r2SCAN predicts that Ba$_{2}$ZnTeO$_{6}$ [Fm$\bar{3}$m, cubic] has an average electron effective mass of 0.24 m_0.
Experimentally, unstrained WO3 (P21/c) has an electron mass of 0.9 m_e (298 K, approximate value). r2SCAN predicts that WO3 [P-421m] (+2.4% biaxial strain in the (001) plane) has an average electron effective mass of 0.48 m_0.
LDA predicts that ordered Zn$_{0.5}$Cd$_{0.5}$Ga$_{0.5}$Al$_{1.5}$O$_{4}$ [R3m, rhombohedral] has an average electron effective mass of 0.30 m_0.
GLLB-SC predicts that MgGeO2 [C2/m] (at 20 GPa) (remark: doubtful: the k-points may have missed a band edge, or a crossing of bands) has an average electron effective mass of 0.56 m_0.
PBE gives Ti$_{2}$CO$_{6}$ [C222, orthorhombic] (remark: doubtful) an average electron effective mass of 1.59 m_0.
PBE gives Mg$_{2}$ZrO$_{4}$ [Imma, orthorhombic] (uniaxial strain ∥ [010]: +2%) an average electron effective mass of 1.29 m_0.
revPBE predicts that Cs2SnClI5 [I4mm] has an average electron effective mass of 0.50 m_0.
PBEsol predicts that BaInAs [P3m1, trigonal] has an average electron effective mass of 0.43 m_0.
rSCAN gives a sheet of SnO (+2% uniaxial strain in its plane, at right angles to a shortest lattice vector) (remark: doubtful: it relaxed to a cell whose proportions differ from the given one's by over 8%) an average electron effective mass of 0.53 m_0.
PBE predicts that YSc3In3N7 [I4mm] (+5.4% shear strain between [110] and [001]) (remark: doubtful: the gap is so narrow that the bands may be inverted) has an average electron effective mass of 0.26 m_0.
PBEsol gives a sheet of CdBiSbTe$_{4}$ (remark: doubtful) an average electron effective mass of 0.09 m_0.
PBE gives double perovskite Na$_{2}$LiAlH$_{6}$ (uniaxial strain ∥ [110]: +1%) an average electron effective mass of 0.54 m_0.
LDA predicts that ordered In$_{0.75}$Ga$_{0.125}$Al$_{0.125}$N [P3m1, trigonal] (under biaxial strain of +3% in the (0001) plane, other dimensions fixed) (remark: doubtful: the gap is so narrow that the bands may be inverted) has an average electron effective mass of 0.04 m_0.
PBE predicts that ordered AgBr$_{0.5}$I$_{0.5}$ [C2/m, monoclinic] has an average electron effective mass of 0.18 m_0.
PBE gives LiScF4 [R-3m] (remark: doubtful) an average electron effective mass of 8.23 m_0.
PBEsol gives Na$_{2}$TaO$_{3}$ [C2/m, monoclinic] an average electron effective mass of 2.04 m_0.
PBEsol gives ordered Sn$_{0.5}$Ge$_{1.5}$SiN$_{4}$ [Imm2, orthorhombic] (+2% isotropic strain within the (001) plane) an average electron effective mass of 0.24 m_0.
PBE gives SrAl2ZrO6 [R32] an average electron effective mass of 1.89 m_0.
PBE predicts that BaAl$_{2}$ZrO$_{6}$ [R32, rhombohedral] has an average electron effective mass of 0.86 m_0.
revTPSS predicts that Ba$_{3}$Ti$_{2}$ZrO$_{9}$ [Cmmm, orthorhombic] (-1.6% isotropic strain within the (001) plane) has an average electron effective mass of 0.62 m_0.
rSCAN gives Pb4SSeTe2 [Pm] (remark: doubtful) an average electron effective mass of 0.22 m_0.
rev-vdW-DF2 gives SnPbO$_{2}$ [Cm, monoclinic] an average electron effective mass of 0.32 m_0.
PBE gives Mg$_{3}$CdZn$_{2}$S$_{6}$ [P3m1, trigonal] an average electron effective mass of 0.20 m_0.
PBEsol gives ordered Ta$_{1.5}$Nb$_{0.5}$O$_{5}$ [Amm2, orthorhombic] (-2.4% isotropic strain within the (001) plane) an average electron effective mass of 1.07 m_0.